Simulation summary

| crystal | symmetry | method | volume per atom [Å^3/atom] |
|---|---|---|---|
| WReO6 | P4/mmm | DFT (PBE) | 14 |